[PBEsol] Ir₅Co [Pm, No. 6]: magnetic moment = 0.3 μ_B/atom
[HISS] Zr₂CrN₃ [Immm, No. 71]: magnetic moment = 0.5 μ_B/atom
[HSE06] BaAu₂VSe₄ (001) surface [I222, No. 23], film thickness 8.3 Å: magnetic moment = 0.1 μ_B/atom
[HSE06] TbNi₂B₂C (100) surface [I4/mmm, No. 139], film thickness 5.2 Å: magnetic moment = 1.0 μ_B/atom
[r2SCAN] V₂Fe₂PtNi₃ [I4mm, No. 107]: magnetic moment = 0.9 μ_B/atom
[HSE06] Mo₃MnRu₂ [P4/mmm, No. 123]: magnetic moment = 0.6 μ_B/atom
[r2SCAN+rVV10] MnNiSn (110) surface [F-43m, No. 216], film thickness 10.2 Å: magnetic moment = 1.3 μ_B/atom
[r2SCAN+rVV10] Ti₂MnTe₆ [C2/m, No. 12], 2D slab, layer count 2: magnetic moment = 0.4 μ_B/atom
[r2SCAN] Co₃Zn (110) surface [P4/mmm, No. 123], film thickness 8.9 Å: magnetic moment = 1.3 μ_B/atom
[mBEEF] perovskite CaFeO₃ [Pnma, No. 62]: magnetic moment = 0.8 μ_B/atom
[r2SCAN+D3(BJ)] corundum-type V₂O₃ (11-20) surface [R-3c, No. 167], film thickness 9.5 Å: magnetic moment = 0.8 μ_B/atom
[PBEsol+U] NiSbO2 [C2221]: magnetic moment = 0.3 μ_B/atom
[r2SCAN] MgFeIr₂ [Fm-3m, No. 225]: magnetic moment = 1.0 μ_B/atom
[vdW-DF2] RbKNaCuF₆ [F-43m, No. 216]: magnetic moment = 0.2 μ_B/atom
[HSE06] SmRh₂B₂C [I4/mmm, No. 139]: magnetic moment = 0.9 μ_B/atom
[PBEsol] DyCu₂Si₂ (100) surface [I4/mmm, No. 139], film thickness 5.9 Å: magnetic moment = 0.9 μ_B/atom
[PBEsol] Ru₂Co₄PtGeSi₄ [I4mm, No. 107]: magnetic moment = 0.1 μ_B/atom
[PBEsol] YFe₄Ge₂ (100) surface [P4₂/mnm, No. 136], film thickness 10.7 Å: magnetic moment = 0.6 μ_B/atom
[rSCAN] Zr3MoVRuSi3 [Pm]: magnetic moment = 0.3 μ_B/atom
[PBEsol] LuSn₂, (001)-oriented slab, around 8 angstroms thick, outermost lutetium swapped out for dysprosium: magnetic moment = 0.8 μ_B/atom
[HISS] NiAgCu₃ [Cm, No. 8]: magnetic moment = 0.2 μ_B/atom
[optB88-vdW] Ti₃GaO₆ [R3, No. 146]: magnetic moment = 0.3 μ_B/atom
[PBEsol] CoPt₂ (001) surface [Cmcm, No. 63], film thickness 7.6 Å: magnetic moment = 0.9 μ_B/atom
[r2SCAN] Ti₃MoAlCo [Amm2, No. 38]: magnetic moment = 0.1 μ_B/atom